DFT results

Compound  Space group  System  Functional  Result
TiAlAs  #43  Hf atom occupying a Ti lattice site (Hf_Ti), (001) biaxial strain ε∥ = +2.4% (ordered-cell indexing), 1 of 8 sublattice sites  DFT-PBE  length of lattice vector a 5.174 Å; lattice parameter b 9.105 Å; lattice constant c 8.541 Å; average of the 10 shortest interatomic distances from the doping site 2.878 Å; ΔV_atom/V_atom 0.610 %
21R-SiC  -  Ga atom occupying a Si lattice site (Ga_Si) (site 2 of 7), 14.3% Ga doping  DFT-PBEsol  length of lattice vector a 3.090 Å; lattice constant c 53.91 Å; average of the 4 shortest interatomic distances from the doping site 1.999 Å; ΔV_atom/V_atom 2.515 %
ordered Ta₀.₅Nb₀.₅C  #12  -  DFT-PBE  length of lattice vector a 10.51 Å; lattice parameter b 3.166 Å; lattice constant c 8.943 Å; mass density 11.03 g/cm^3; mean nearest-neighbour (NN) spacing 2.224 Å; conventional unit cell angle β 115.2 °
Pb₃GeSn₂  #156  -  DFT-PBE  length of lattice vector a 4.748 Å; lattice constant c 11.74 Å; mass density 6.750 g/cm^3; mean nearest-neighbour (NN) spacing 2.854 Å; shortest nearest-neighbor distance 2.787 Å